Computed values

crystal  symmetry  functional  result
CaCu2(P2O7)2  P-1  r2SCAN meta-GGA  calculated E_g^dir 0.92 eV
Pt1 Rh3 Sn2  Pmc2₁  r2SCAN meta-GGA  4d orbital population per Rh atom (occupied states) 8.5; occupied Rh 4d band center relative to the Fermi level -2.36 eV; 5d orbital population per Pt atom (occupied states) 9.1; occupied Pt 5d band center relative to the Fermi level -3.43 eV; 5s orbital population per Sn atom (occupied states) 1.3; occupied Sn 5s band center relative to the Fermi level -8.54 eV
In1 Nb4 Te8  Imm2  r2SCAN+rVV10  average Bader charge of In 0.77 e; average Bader charge of Nb 1.15 e; average Bader charge of Te -0.67 e
Bi1 Cd2 Na3 O6  C2/m  r2SCAN meta-GGA  ΔH_f -1.47 eV atom⁻¹
Rh1 Ru6 V5  Immm  r2SCAN meta-GGA  electric field gradient V_zz at Rh 1.31 ×10²¹ V/m²; η_Q(Rh) 0.85
Ga2 Pd2 Sm1  I4/mmm  r2SCAN meta-GGA  interband imaginary permittivity ε″ at 0.5 eV 88; interband imaginary permittivity ε″ at 0.75 eV 52; interband imaginary permittivity ε″ at 1 eV 30; interband imaginary permittivity ε″ at 1.25 eV 18; interband imaginary permittivity ε″ at 1.5 eV 12; interband imaginary permittivity ε″ at 2 eV 7.0
TaAu4Zn5  P4/mmm  r2SCAN meta-GGA  average Bader charge of Ta 0.55 e; average Bader charge of Au -0.59 e; average Bader charge of Zn 0.36 e
BiCu3O6  Cmmm  r2SCAN meta-GGA  D(E_F) with spin-orbit interaction 0.25 per eV per atom
Cl8 Fe2 Ga1  Cm  r2SCAN+U+rVV10  ΔH_f -1.07 eV atom⁻¹
B2 Ca1 Ge1 O6  C2/c  r2SCAN meta-GGA  first-order pressure coefficient of the electronic gap 69.3 meV/GPa; calculated band gap volume deformation potential -8.62 eV; calculated direct-gap volume deformation potential a_V -9.37 eV; bulk modulus B 124 GPa
W3Al  Cmcm  r2SCAN meta-GGA  real part of the dielectric function at 633 nm 8.3; imaginary part of the relative permittivity at 633 nm 31
La6RuSn2  P-62m  r2SCAN meta-GGA  ΔH_f -0.58 eV atom⁻¹
C₂₄H₁₆N₂  Cm  r2SCAN+rVV10  electric field gradient V_zz at N -9.70 ×10²¹ V/m²; η_Q(N) 0.24; magnitude of C_Q(N) 4.79 MHz; highest NQR transition frequency for N 3.88 MHz
defect chalcopyrite CdIn₂Te₄  -  r2SCAN+rVV10  stiffness coefficient c16 0.2 GPa
Ca2 In1 O1 Sc1  P4/mmm  r2SCAN meta-GGA  ρλ along the worst axis 191 ×10⁻¹⁶ Ω m²
ScPdGe  Pnma  r2SCAN meta-GGA  average Bader charge of Sc 1.61 e; average Bader charge of Pd -0.96 e; average Bader charge of Ge -0.66 e
S6 Sn2 Sr1 U1  R3  r2SCAN shifted to the HSE06 gap+SOC  calculated onset–gap separation (E_onset − E_gap) 0.21 eV; direct absorption onset at α = 10 μm⁻¹ 1.38 eV; α_direct at λ = 589 nm 24 per μm; theoretical maximum power conversion efficiency of a 0.5 μm thick solar cell from direct absorption 26.0 %
Pd8 Pt1 Sr3  R3̄m  r2SCAN meta-GGA  bandwidth of hyperbolic dispersion 0.00 eV; average imaginary part of the interband relative permittivity (800–2500 nm) 39
CeAuGe  P63mc  r2SCAN meta-GGA  ΔH_f -0.91 eV atom⁻¹
Rb2KCdF6  P-1  HSE06 hybrid DFT  calculated E_gap 0.54 eV
Ca2 P1 Rb2 Sb1  P4mm  r2SCAN+rVV10  m_h (∥ ab) 2.2 m0
Cu1 P2 Pd1 Sr1  I4̄m2  r2SCAN meta-GGA  ΔH_f -0.78 eV atom⁻¹
In8 Ni4 Y1  I4/mmm  r2SCAN meta-GGA  reflectance (λ = 450 nm) 51 %; reflectance (λ = 550 nm) 56 %; reflectance (λ = 633 nm) 55 %; reflectance (λ = 650 nm) 54 %
Cl4 Cs1 K1 Zn1  P2₁/m  r2SCAN+SOC  spin-orbit-induced spin splitting in the valence band 0.00 meV; valence-band spin-splitting strength α_v 0.00 eV Å; conduction-band spin splitting Δ_c 0.00 meV; conduction-band spin-splitting constant α 0.00 eV Å